First-principles data

We ran r²SCAN on Hg2Cd3Se5 in R3m (+0.5% isotropic strain within the (10-10) plane) and found that its volume is 29.3 Å³ per atom.